Simulation summary

| Formula | Symmetry | Method | Long-wavelength limit of the optical refractive index n∞ | High-frequency dielectric constant ε∞ | Real refractive index (589 nm) | Double refraction at long wavelengths | Optical birefringence at 589 nm | V-number |
|---|---|---|---|---|---|---|---|---|
| orthorhombic YbCO3 | Pmmn, #59 | r2SCAN shifted to the HSE06 gap | 1.96 | 3.84 | 2.05 | 0.144 | 0.143 | 12 |